Ca2CuO2I2 in I4/mmm / r2SCAN+rVV10 / separation of the two highest valence bands in the VBM spin channel: 0.24 eV
rhombohedral NiBi2PbO6 in R3, No. 146 / r2SCAN+U / separation of the two highest valence bands in the VBM spin channel: 0.03 eV
tetragonal N2H8MnCl6 in I4/m, No. 87 / r2SCAN+U+rVV10 / separation of the two highest valence bands in the VBM spin channel: 0.00 eV
Fe2PuCl8 in C2/m / r2SCAN+U+rVV10 / separation of the two highest valence bands in the VBM spin channel: 0.00 eV